DFT results

When the (101) surface plane of AuCd-type MoPt (outermost layer Mo, subsurface Pt) is calculated with r²SCAN, the surface energy is 2.90 J/m2. We ran r²SCAN on the (01-15) surface plane of Mg3ZnO4 [R-3m, #166] (outermost layer a half-occupied layer of Zn, subsurface O) and found that its outer atoms move out from slab middle (Zn) is -0.17 Å. When the (110) surface plane of Y3VO7 [C222_1, #20] (outermost layer O, subsurface O and O, from the bulk band edges) is calculated with r²SCAN, the electron affinity is 4.70 eV. When P on Si's site in β-Y2Si2O7 [C2/m] (in the growth that favours it most) is calculated with r²SCAN with HSE06 band edges, the formation energy with Fermi level in mid gap is 0.15 eV. We ran r²SCAN with HSE06 band edges on Se on the Sb site in Zr2Pt2GaSb [I-42d, #122] (under the most favorable growth conditions for the defect) and found that its formation energy with Fermi level in mid gap is 1.30 eV. We ran r²SCAN+rVV10 on the (001) surface plane of Ba7TeSe5 [Cmcm, #63] (outermost layer a half-occupied layer of BaTe, subsurface Ba) and found that its outer atoms move out from slab middle (Ba) is 0.03 Å and its outer atoms move out from slab middle (Te) is -0.71 Å. We ran r²SCAN on the (103) surface plane of TbMnSi [P4/nmm, #129] (outermost layer Si, subsurface Tb, Mn and Si) and found that its surface energy is 1.59 J/m2. We ran r²SCAN on the (001) surface plane of La2Ni5B4 [C2/m, #12] (outermost layer a half-occupied layer of Ni, subsurface La) and found that its work function is 2.55 eV. When the (100) surface of SmPtSn [Pnma] (ending in Sm over Sn) is calculated with r²SCAN, the outer atoms move out from slab middle (Sm) is -0.36 Å. We ran r²SCAN on Ba on the Hf site paired with Ba on the Hf site in monoclinic hafnium oxide [P2_1/c, #14] (remark: Ba_Hf–Ba_Hf(-2) has rearranged away from the named sites) and found that its transition level above valence band (0/-2) is 1.01 eV and its transition level above valence band (-2/-4) is 1.28 eV. When Al on Zn's site in CdZnTe2 [P3m1] is calculated with r²SCAN+rVV10 with HSE06 band edges, the transition level below conduction band (+1/0) is 0.02 eV. We ran HSE on Sr on the Zr site paired with Nb on the Zr site in m-zirconia and found that its transition level above valence band (-1/-2) is 4.21 eV, its transition level below conduction band (-1/-2) is 0.99 eV, its transition level above valence band (-2/-3) is 4.84 eV and its transition level below conduction band (-2/-3) is 0.37 eV. When the (010) surface plane of P2Te2O9 [Cc, #9] (outermost layer O, subsurface Te, from the bulk band edges) is calculated with r²SCAN, the electron affinity is 4.16 eV. We ran r²SCAN+rVV10 with HSE06 band edges on an As-on-P antisite in In2AsP [I-42d, #122] (under the most favorable growth conditions for the defect) and found that its formation energy with Fermi level in mid gap is -0.01 eV. We ran r²SCAN on the (11-20) surface plane of BaSrNF [R3m, #160] (outermost layer BaSrNF, subsurface BaSrNF, from the bulk band edges) and found that its ionization potential is 2.16 eV. We ran r²SCAN on the (100) surface plane of Ca2Rh3O8 [C2/m, #12] (outermost layer Ca, subsurface 4 O) and found that its filled surface states above valence top is 0.17 eV and its tensile surface stress averaged over directions is -1.7 N/m.